MgNb2O4 (Pnnm, #58) / DFT (r2SCAN) / shear modulus 123 GPa / Young's modulus 301 GPa
CuHf2O5 (P2_12_12_1, #19) / DFT (r2SCAN) / formation energy -2.91 eV/atom
Li6Ta4Mn5H30 (I-4) / DFT (r2SCAN) / density 6.03 g/cm³ / energy above competing phases -22 meV/atom / cohesive energy 3.06 eV/atom / states at Fermi level 0.10 per eV per atom
LuOsPd (Imma, #74) / DFT (r2SCAN) / net magnetic moment 0.00 μB/atom
GeNbNi (Pnma, #62), (210) slab, spin-restricted / DFT (r2SCAN) / work function 4.58 eV
YZrIrO6 (Cc) / DFT (r2SCAN) / net magnetic moment 0.00 μB/atom
Al7Te10 (R32, #155) / r2SCAN+rVV10 / volume 32.1 Å³/atom
Ge2SbSn (Imma, #74) / r2SCAN+rVV10 / volume 28.8 Å³/atom
ordered Rb0.75K0.25AlF4 (P-4, #81) / DFT (r2SCAN) / net magnetic moment 0.00 μB/atom
AgGaHg2S4 (I-4, #82) / DFT (r2SCAN) / density 6.19 g/cm³ / energy above competing phases 24 meV/atom / cohesive energy 2.72 eV/atom
Br2Cl4STc2 (C2/m, #12), (101) slab / r2SCAN+rVV10 / surface energy 0.15 J/m2
AlFe5H4 (P-3m1, #164) / DFT (r2SCAN) / largest atomic moment 2.44 μB / magnetisation 0.00 T / size of the spin polarisation at Fermi level 0.00 % / lead of parallel spins over the best other order -25 meV per magnetic atom